Simulation summary

crystal; space group; case; method; remark; result
rutile TiO2; P4_2/mnm; Tc incorporated on the Ti sublattice, charge +1, spin 1, about C2 symmetry, nucleus: Ti with 6 O at 1.88 to 2.03 Å, 3.01 Å from the atom with the most spin, mean of 2 alike; r²SCAN on HSE06 geometries; "hardly checked against measurements for such a metal; in a test radical the isotropic part was over 25% off the all-electron value"; "⁴⁷Ti Fermi contact term a_iso -5.45 MHz; ⁴⁷Ti anisotropic hyperfine coupling b (A∥ = a + 2b) -0.37 MHz"
w-AlN; -; Si–Ti defect pair (Si(Al)–Ti(Al)), charge 0, spin 1, about C1 symmetry, nucleus: Ti with 4 N at 2.06 to 2.18 Å, part of the defect and with the most spin; PBEsol on HSE06 geometries; "transition-metal guests' couplings missed their lab check; much of the isotropic part may be the PAW potential's error; the orbital term is left out, and may be large"; ⁴⁷Ti Fermi contact term a_iso 22.4 MHz